Simulation summary

With r²SCAN with HSE06 band edges, we obtain for potassium on the cesium site in CsK₂HoP₂O₈ (space group P3̄m1) (at the allowed chemical potentials that minimize its formation energy) a midgap formation energy of 0.35 eV.

Calculations on an aluminum substitutional on silicon in FeSi₂ (space group Cmce) (at (0.13, 0.04, 0.73), Wyckoff 16g, synthesis conditions most conducive to this defect) with r²SCAN with HSE06 band edges yield a midgap formation energy of 0.13 eV.